Simulation summary

According to r²SCAN+rVV10, a single Ru adatom on W(110) with Ru in a quarter of its top layer (remark: the added element's arrangement is assumed) has a shortest adatom–W bond length at the saddle point of the hop with the lowest activation energy of 2.30 Å, a saddle-point height over the outermost atom of the clean surface, lowest-energy hopping path of 1.83 Å, a q$_{Bader}$ at the saddle point of the easiest hop of -0.48 e and an abs(m$_s$) of the adatom from Hirshfeld partitioning, saddle point of the lowest-barrier hop of 0.57 μ_B.